First-principles data

Ge, substitutional sulfur atom (SGe), neutral, 1e20 defects/cm³ by PBEsol (partly with r2SCAN force constants) + T-matrix and Boltzmann transport (remark: the same calculation in r2SCAN missed its lab check; rough, as its electronic state depends on the k-points; the host's gap nearly or wholly closes in this functional; the force constants are rough) → mean phonon relaxation rate due to defect scattering at 0.5 THz 0.16 ns⁻¹, mean phonon relaxation rate due to defect scattering at 1 THz 3.4 ns⁻¹, mean phonon relaxation rate due to defect scattering at 1.5 THz 35 ns⁻¹, mean phonon relaxation rate due to defect scattering at 2 THz 55 ns⁻¹, mean phonon relaxation rate due to defect scattering at 3 THz 30 ns⁻¹, mean phonon relaxation rate due to defect scattering at 4 THz 27 ns⁻¹
GaN, platinum-on-gallium substitution (PtGa), neutral, 3 unpaired electrons, 1e20 defects/cm³ by r2SCAN + T-matrix and Boltzmann transport (remark: this method missed its lab check; leaves out scattering by the defect's spin or reorientation) → mean phonon relaxation rate due to defect scattering at 1 THz 0.34 ns⁻¹, mean phonon relaxation rate due to defect scattering at 1.5 THz 4.8 ns⁻¹, mean phonon relaxation rate due to defect scattering at 2 THz 230 ns⁻¹, mean phonon relaxation rate due to defect scattering at 3 THz 41 ns⁻¹, mean phonon relaxation rate due to defect scattering at 4 THz 33 ns⁻¹, mean phonon relaxation rate due to defect scattering at 6 THz 52 ns⁻¹
beta-Ga2O3 (space group C2/m), Fe on Ga's site, octahedral Ga site, charge +2, 3 unpaired electrons, no free-carrier scattering, 1e20 defects/cm³ by r2SCAN + T-matrix and Boltzmann transport (remark: this method missed its lab check on dopants that give free carriers; the defect's scattering is probably a little low; leaves out scattering by the defect's spin or reorientation; the change in the bonds probably reaches beyond the atoms calculated; the longest shear waves are probably too slow) → mean phonon relaxation rate due to defect scattering at 1 THz 0.51 ns⁻¹
ZnInGaO4 (space group #160), niobium-on-gallium substitution (NbGa), ordered model, charge +2, no free-carrier scattering, 1e20 defects/cm³ by r2SCAN + T-matrix and Boltzmann transport (remark: this method missed its lab check on dopants that give free carriers; the defect's scattering is probably a little low; the real, disordered material conducts heat much less well) → mean phonon relaxation rate due to defect scattering at 0.5 THz 0.011 ns⁻¹, mean phonon relaxation rate due to defect scattering at 1 THz 0.17 ns⁻¹, mean phonon relaxation rate due to defect scattering at 1.5 THz 0.96 ns⁻¹, mean phonon relaxation rate due to defect scattering at 2 THz 3.9 ns⁻¹, mean phonon relaxation rate due to defect scattering at 3 THz 45 ns⁻¹, mean phonon relaxation rate due to defect scattering at 4 THz 59 ns⁻¹
zinc-blende InAs (space group F-43m), Se on As's site, charge +1, no free-carrier scattering, 1e20 defects/cm³ by r2SCAN + T-matrix and Boltzmann transport (remark: this method missed its lab check on dopants that give free carriers; the defect's scattering is probably a little low; the host's gap nearly or wholly closes in this functional) → mean phonon relaxation rate due to defect scattering at 0.5 THz 0.0073 ns⁻¹, mean phonon relaxation rate due to defect scattering at 1 THz 0.48 ns⁻¹, mean phonon relaxation rate due to defect scattering at 1.5 THz 8.0 ns⁻¹, mean phonon relaxation rate due to defect scattering at 2 THz 5.1 ns⁻¹
alpha-Al2O3 (space group #167), rhenium-on-aluminum substitution (ReAl), charge +1, 3 unpaired electrons, no free-carrier scattering, 1e20 defects/cm³ by r2SCAN + T-matrix and Boltzmann transport (remark: this method missed its lab check on dopants that give free carriers; the defect's scattering is probably a little low; leaves out scattering by the defect's spin or reorientation) → mean phonon relaxation rate due to defect scattering at 2 THz 4.0 ns⁻¹, mean phonon relaxation rate due to defect scattering at 3 THz 42 ns⁻¹, mean phonon relaxation rate due to defect scattering at 4 THz 390 ns⁻¹, mean phonon relaxation rate due to defect scattering at 6 THz 160 ns⁻¹, mean phonon relaxation rate due to defect scattering at 8 THz 120 ns⁻¹, mean phonon relaxation rate due to defect scattering at 12 THz 130 ns⁻¹
AlN, chlorine-on-nitrogen substitution (ClN), charge +2, no free-carrier scattering, 1e20 defects/cm³ by r2SCAN + T-matrix and Boltzmann transport (remark: this method missed its lab check on dopants that give free carriers; the defect's scattering is probably a little low) → mean phonon relaxation rate due to defect scattering at 2 THz 0.27 ns⁻¹, mean phonon relaxation rate due to defect scattering at 3 THz 2.0 ns⁻¹, mean phonon relaxation rate due to defect scattering at 4 THz 14 ns⁻¹, mean phonon relaxation rate due to defect scattering at 6 THz 180 ns⁻¹, mean phonon relaxation rate due to defect scattering at 8 THz 140 ns⁻¹, mean phonon relaxation rate due to defect scattering at 12 THz 130 ns⁻¹
bixbyite In2O3 (space group #206), lithium-on-indium substitution (LiIn), C2-symmetric In site, charge -2, no free-carrier scattering, 1e20 defects/cm³ by PBEsol (partly with r2SCAN force constants) + T-matrix and Boltzmann transport (remark: the same calculation in r2SCAN missed its lab check on dopants that give free carriers; the defect's scattering is probably a little low; the change in the bonds probably reaches beyond the atoms calculated; rough, as an atom is too loosely held to be harmonic) → mean phonon relaxation rate due to defect scattering at 0.5 THz 0.097 ns⁻¹, mean phonon relaxation rate due to defect scattering at 1 THz 1.4 ns⁻¹, mean phonon relaxation rate due to defect scattering at 1.5 THz 7.2 ns⁻¹, mean phonon relaxation rate due to defect scattering at 2 THz 23 ns⁻¹, mean phonon relaxation rate due to defect scattering at 3 THz 56 ns⁻¹, mean phonon relaxation rate due to defect scattering at 4 THz 81 ns⁻¹
zincblende AlP (space group #216), arsenic-on-aluminum substitution (AsAl), neutral, 1e20 defects/cm³ by r2SCAN + T-matrix and Boltzmann transport (remark: this method missed its lab check) → mean phonon relaxation rate due to defect scattering at 1 THz 1.2 ns⁻¹, mean phonon relaxation rate due to defect scattering at 1.5 THz 8.2 ns⁻¹, mean phonon relaxation rate due to defect scattering at 2 THz 54 ns⁻¹, mean phonon relaxation rate due to defect scattering at 3 THz 250 ns⁻¹, mean phonon relaxation rate due to defect scattering at 4 THz 130 ns⁻¹, mean phonon relaxation rate due to defect scattering at 6 THz 71 ns⁻¹
monoclinic HfO2, yttrium-on-hafnium substitution (YHf), charge -1, no free-carrier scattering, 1e20 defects/cm³ by PBEsol (partly with r2SCAN force constants) + T-matrix and Boltzmann transport (remark: the same calculation in r2SCAN missed its lab check on dopants that give free carriers; the defect's scattering is probably a little low; the host's anharmonic force constants fit less well than usual) → mean phonon relaxation rate due to defect scattering at 1.5 THz 0.78 ns⁻¹, mean phonon relaxation rate due to defect scattering at 2 THz 2.2 ns⁻¹, mean phonon relaxation rate due to defect scattering at 3 THz 11 ns⁻¹, mean phonon relaxation rate due to defect scattering at 4 THz 43 ns⁻¹, mean phonon relaxation rate due to defect scattering at 6 THz 50 ns⁻¹, mean phonon relaxation rate due to defect scattering at 8 THz 73 ns⁻¹
β-SiC, indium-on-carbon substitution (InC), charge +2, 3 unpaired electrons, no free-carrier scattering, 1e20 defects/cm³ by PBEsol (partly with r2SCAN force constants) + T-matrix and Boltzmann transport (remark: the same calculation in r2SCAN missed its lab check on dopants that give free carriers; the defect's scattering is probably a little low; leaves out scattering by the defect's spin or reorientation; from a small supercell, whose images affect the defect strongly) → mean phonon relaxation rate due to defect scattering at 2 THz 6.8 ns⁻¹, mean phonon relaxation rate due to defect scattering at 3 THz 230 ns⁻¹, mean phonon relaxation rate due to defect scattering at 4 THz 24 ns⁻¹, mean phonon relaxation rate due to defect scattering at 6 THz 51 ns⁻¹, mean phonon relaxation rate due to defect scattering at 8 THz 160 ns⁻¹, mean phonon relaxation rate due to defect scattering at 12 THz 170 ns⁻¹
zincblende BP (space group #216), antimony-on-phosphorus substitution (SbP), neutral, 1e20 defects/cm³ by HSE06 (partly with r2SCAN force constants) + T-matrix and Boltzmann transport (remark: the same calculation in r2SCAN missed its lab check) → mean phonon relaxation rate due to defect scattering at 1.5 THz 0.35 ns⁻¹, mean phonon relaxation rate due to defect scattering at 2 THz 1.3 ns⁻¹, mean phonon relaxation rate due to defect scattering at 3 THz 13 ns⁻¹, mean phonon relaxation rate due to defect scattering at 4 THz 190 ns⁻¹, mean phonon relaxation rate due to defect scattering at 6 THz 110 ns⁻¹, mean phonon relaxation rate due to defect scattering at 8 THz 82 ns⁻¹
C (space group #227), substitutional indium atom (InC), charge -1, no free-carrier scattering, 1e20 defects/cm³ by PBEsol (partly with r2SCAN force constants) + T-matrix and Boltzmann transport (remark: the same calculation in r2SCAN missed its lab check on dopants that give free carriers; from a small supercell, whose images affect the defect strongly) → mean phonon relaxation rate due to defect scattering at 4 THz 11 ns⁻¹, mean phonon relaxation rate due to defect scattering at 6 THz 1100 ns⁻¹, mean phonon relaxation rate due to defect scattering at 8 THz 120 ns⁻¹, mean phonon relaxation rate due to defect scattering at 12 THz 62 ns⁻¹, mean phonon relaxation rate due to defect scattering at 16 THz 120 ns⁻¹, mean phonon relaxation rate due to defect scattering at 24 THz 110 ns⁻¹
β-Si3N4 (space group #176), gallium-on-silicon substitution (GaSi), charge -1, no free-carrier scattering, 1e20 defects/cm³ by HSE06 (partly with r2SCAN force constants) + T-matrix and Boltzmann transport (remark: the same calculation in r2SCAN missed its lab check on dopants that give free carriers; the defect's scattering is probably a little low; this method makes the pure crystal's conductivity far too high) → mean phonon relaxation rate due to defect scattering at 2 THz 0.66 ns⁻¹, mean phonon relaxation rate due to defect scattering at 3 THz 10 ns⁻¹, mean phonon relaxation rate due to defect scattering at 4 THz 35 ns⁻¹, mean phonon relaxation rate due to defect scattering at 6 THz 190 ns⁻¹, mean phonon relaxation rate due to defect scattering at 8 THz 130 ns⁻¹, mean phonon relaxation rate due to defect scattering at 12 THz 110 ns⁻¹
Si, substitutional bismuth atom (BiSi), charge +1, no free-carrier scattering, 1e20 defects/cm³ by r2SCAN + T-matrix and Boltzmann transport (remark: this method missed its lab check on dopants that give free carriers) → mean phonon relaxation rate due to defect scattering at 1 THz 1.8 ns⁻¹, mean phonon relaxation rate due to defect scattering at 1.5 THz 24 ns⁻¹, mean phonon relaxation rate due to defect scattering at 2 THz 760 ns⁻¹, mean phonon relaxation rate due to defect scattering at 3 THz 59 ns⁻¹, mean phonon relaxation rate due to defect scattering at 4 THz 72 ns⁻¹, mean phonon relaxation rate due to defect scattering at 6 THz 85 ns⁻¹
c-BAs, tin-on-arsenic substitution (SnAs), charge -1, no free-carrier scattering, 1e20 defects/cm³ by r2SCAN + T-matrix and Boltzmann transport (remark: this method missed its lab check on dopants that give free carriers) → mean phonon relaxation rate due to defect scattering at 1.5 THz 0.12 ns⁻¹, mean phonon relaxation rate due to defect scattering at 2 THz 0.48 ns⁻¹, mean phonon relaxation rate due to defect scattering at 3 THz 6.2 ns⁻¹, mean phonon relaxation rate due to defect scattering at 4 THz 82 ns⁻¹, mean phonon relaxation rate due to defect scattering at 6 THz 41 ns⁻¹, mean phonon relaxation rate due to defect scattering at 8 THz 28 ns⁻¹